* a-HfO2 (6.7 OH/nm²), MoCl5 adsorbed on a full inhibitor layer of bis(dimethylamino)dimethylsilane (bound by SiMe2(NMe2)2 + H* → SiC4H12N* + C2H7N; 1.7 per nm²), less one molecule per cell,, 1.19 nm² cell, gas at 10 Pa: transition-state theory on HSE06-D3(BJ)//r²SCAN+rVV10 (remark: not checked against measurements; its electronic state is in doubt; one patch of a glass that a learned potential made; with estimated vibrations) log10(θ) at adsorption-desorption equilibrium for the intact molecule, 400 °C, reactions ignored -7.1
* methyl-terminated amorphous SiO2 with residual OH (2.8 Si-CH3 and 1.4 OH per nm²), a model of SiOCH, H2 adsorbed on a full inhibitor layer of butyltrihydroxysilane (bound by Si(nBu)(OH)3 → SiC4H11O3* + H*; 2.8 per nm²), 1.45 nm² cell, gas at 10 Pa: transition-state theory on optB88-vdW//r²SCAN+rVV10 (remark: r2SCAN+rVV10 missed its lab check on layers' densities and losses; one patch of a glass that a learned potential made; the slab may have a lower form) log10(θ) at adsorption-desorption equilibrium for the intact molecule, 250 °C, reactions ignored -6.9
* TiN(111), with a full layer of O in the places of the next N, and H on one O in three, (benzene)(1,3-cyclohexadiene)ruthenium adsorbed, 0.93 nm² cell, gas at 10 Pa: transition-state theory on rev-vdW-DF2//r²SCAN+rVV10 (remark: not checked against measurements) log10(θ) at adsorption-desorption equilibrium for the intact molecule, 250 °C, reactions ignored -6.6